Simulation summary

compound & method & remark & reaction enthalpy at 298 K [kJ/mol] \\
\hline
gas-phase reaction MoOCl2 → MoOCl + Cl & ωB97M(2)//PBE0-D3(BJ) & - & 427.8 \\
gas-phase reaction cyclo[CH(CH2CH3)CH2CH2CH2CH2CH2] → cyclo[CH(CH2)CH2CH2CH2CH2CH2] + CH3 & optB88-vdW//PBE0-D3(BJ) & not checked against measurements & 357.2 \\